| compound | space group | case | theory | remark | result |
|---|---|---|---|---|---|
| Si(110) covered with hydrogen except at the reacting site | - | band of the Si-H stretch of SiH bonded to Ge and two Si (one mode per cell) at the reacting site after the step Br* + H* → HBr(g) (at two bonded surface atoms (Ge-Br and Ge-H)), supercell cross-section 1.3 nm² | rev-vdW-DF2 | the product may have lower forms | harmonic wavenumber 2048 cm-1 |
| α-cristobalite SiO2(101) with 4.9 single silanols per nm² | - | band of the Si-O stretch of OH bonded to Si (mixed with the bend of OH bonded to Si; motion of the slab's own bonds; the lower in wavenumber of 2 such; one mode per cell) at the reacting site before the step O-MoCl4* + N2H4 → O-MoCl3(NHNH2)* + HCl (earlier: MoCl5 binds at O-H and loses Cl as HCl), 1.6 nm² cell | DFT-PBEsol | such values missed their lab check in r2SCAN+rVV10 | harmonic wavenumber 903 cm-1 |
| bare Ru(0001) | - | band of the bend of CH bonded to two C and Ru (the 7th highest in wavenumber of 7 such; 6 modes per cell) at the reacting site after the step RuCp2 → Ru(C5H5)* + C5H5*, 1.0 nm² cell | r2SCAN+rVV10 | such values missed their lab check in r2SCAN+rVV10; the product may have lower forms | harmonic wavenumber (intensity-weighted mean) 779 cm-1; harmonic wavenumber with D in place of H 584 cm-1 |
| clean rutile SnO₂(110) | - | band of the Sn-O stretch of O bonded to Mo and two Sn (3 modes per cell) at the reacting site after the step MoO2Cl2 → MoO2Cl* + Cl*, supercell cross-section 1.3 nm² | rev-vdW-DF2 | such values missed their lab check in r2SCAN+rVV10; the product may have lower forms; less sure, as it couples to atoms that were held | harmonic wavenumber (intensity-weighted mean) 467 cm-1 |
| bare m-HfO₂(1̄11) | - | band of the Hf-O stretch of O bonded to Hf and Mo (mixed with the Mo-O stretch of O bonded to three Hf and Mo; Hf-O stretch of O bonded to two Hf and Mo; one mode per cell) at the reacting site after the step MoO2Cl2 → MoO2Cl* + Cl*, supercell cross-section 1.3 nm² | rev-vdW-DF2 | such values missed their lab check in r2SCAN+rVV10; the product may have lower forms | harmonic wavenumber 471 cm-1 |
| β-Si₃N₄(0001) surface terminated with 6.0 OH and 6.0 NH per nm² | - | band of the antisymmetric Si-O stretch of O bonded to two Si (one mode per cell) at the reacting site after the step O-H* + SiMe3(NMe2) → O-SiMe3* + HNMe2, supercell cross-section 1.5 nm² | DFT-PBEsol | such values missed their lab check in r2SCAN+rVV10; the product may have lower forms | harmonic wavenumber 1005 cm-1 |
| hydroxylated α-Al₂O₃(0001) with a bridging OH density of 15.3 nm⁻² | - | band of the symmetric C-H stretch of CH3 bonded to Si (3 modes per cell) at the reacting site before the step O-SiMe3* + AlMe3 → O-AlMe2* + SiMe4 (earlier: SiMe3(NMe2) binds at O-H and loses NMe2 as HNMe2), supercell cross-section 1.4 nm² | DFT-PBEsol | such values missed their lab check in r2SCAN+rVV10 | harmonic wavenumber (intensity-weighted mean) 2936 cm-1 |
| clean Ir(111) | - | band of the antisymmetric deformation of CH3 bonded to C (4 modes per cell) at the reacting site after the step ZnEt* → Zn* + Et* (earlier: ZnEt2 dissociates at its bond to Et), supercell cross-section 1.0 nm² | DFT-PBEsol | such values missed their lab check in r2SCAN+rVV10; the product may have lower forms | harmonic wavenumber (intensity-weighted mean) 1360 cm-1 |
| amorphous InGaZnO₄ with a surface OH density of 6.9 nm⁻² | - | band of the rock of CH3 bonded to Si (the highest in wavenumber of 3 such; 3 modes per cell) at the reacting site after the step O-H* + SiMe3(NMe2) → O-SiMe3* + HNMe2, supercell cross-section 1.2 nm² | r2SCAN+rVV10 | such values missed their lab check in r2SCAN+rVV10; one small patch, and a learned potential made the glass; the product may have lower forms | harmonic wavenumber (intensity-weighted mean) 848 cm-1; harmonic wavenumber with D in place of H 729 cm-1 |
| cubic Y2O3 | Ia-3 | Si on Y's site next to a vacancy of O, charge +1, C1 symmetry, local vibrational mode: the 2nd highest of 3 | PBEsol at r2SCAN's lattice | its lab check passed, but had no case like this | harmonic wavenumber 642 cm-1 |
| bare Mo(110) | - | band of the antisymmetric C-H stretch of CH2 bonded to C and Zn (mixed with the antisymmetric C-H stretch of CH3 bonded to C; one mode per cell) at the reacting site after the step ZnEt2 → ZnEt* + Et*, 1.1 nm² cell | r2SCAN+rVV10 | such values missed their lab check in r2SCAN+rVV10; the product may have lower forms | harmonic wavenumber 3044 cm-1; anharmonic wavenumber (Morse estimate) 2911 cm-1; harmonic wavenumber with D in place of H 2252 cm-1 |
| wurtzite GaN | - | Mn(Ga)–Nᵢ complex, charge -1, Cs symmetry, local vibrational mode: the highest of 3, mainly a stretch of N-N | DFT-r2SCAN | - | harmonic wavenumber 1113 cm-1; harmonic wavenumber (¹⁵N in place of ¹⁴N at the defect's N) 1095 cm-1; harmonic wavenumber (¹⁵N in place of ¹⁴N at an N 1.43 Å from the defect's N) 1095 cm-1 |
| zinc-blende GaAs | - | O(As), charge +1, C3v symmetry, local vibrational mode: the highest of 2, 2-fold degenerate | HSE06 at r2SCAN's lattice | - | harmonic wavenumber (64-site cell, one k-point) 394 cm-1 |
| zinc-blende InP | No. 216 | Be(In)–O(P) complex, charge 0, C3v symmetry, local vibrational mode: the 2nd highest of 8, 2-fold degenerate | PBEsol at r2SCAN's lattice | - | harmonic wavenumber (64-site cell, one k-point) 396 cm-1 |
| ordered Hf₀.₅Zr₀.₅O₂ | No. 7 | Al(Zr)–C(O) complex, polar orthorhombic phase, Hf and Zr in alternate (001) planes, charge +3, at a 3-fold site of O, C1 symmetry, local vibrational mode: the 2nd highest of 3, an asymmetric O-C-O stretch | PBEsol at r2SCAN's lattice | its lab check passed, but had no case like this | harmonic wavenumber 1261 cm-1 |
| HfSiO4 | I41/amd | Si on Hf's site next to Si on Hf's site, charge +3, C1 symmetry, local vibrational mode: the 3rd highest of 4 found about its light atoms, in a phonon gap | HSE06 at r2SCAN's lattice | its lab check passed, but had no case like this; further local modes may be missing | harmonic wavenumber 751 cm-1 |